Calculated properties

Within r²SCAN+rVV10, Hf0.5Zr0.5O2 in the polar orthorhombic Pca2_1 structure with Y replacing 3.12% and Gd replacing 3.12% of the cations, charge-balanced by vacancies on 1.56% of the O sites (stress-free, one quasi-random Hf15Zr15YGdO63 cell) is found to have an effective number of nearest neighbors of Y of 6.7, a mean Y bond length of 2.266 Å, an effective number of nearest neighbors of Hf of 6.7, a mean Hf bond length of 2.131 Å, an effective number of nearest neighbors of Zr of 6.6 and a mean Zr bond length of 2.142 Å.